Calculated properties

At the PBEsol on r2SCAN+rVV10 geometries level, a free-standing (110) slab of polar orthorhombic (Pca21) HfO2 with 8 cation layers (c as the polar axis, 3 O removed from each side per 36 Å² cell, 2 F added for every O removed) (remark: not checked against measurements; it may have no barrier to the lower form; only metastable) shows a surface energy (mean of both faces, relative to the crystal and free HF and H2O at 0 K) of -0.8 J m-2, an E_form referenced to monoclinic P21/c bulk and free molecular HF and H2O at 0 K of -176.1 meV per cation, a reaction energy relative to the bare film per O replaced by 2 F, consuming HF and releasing H2O (negative if favorable) of -1.907 eV and an absolute value of the vacuum-level discontinuity across the film of 0.00 eV.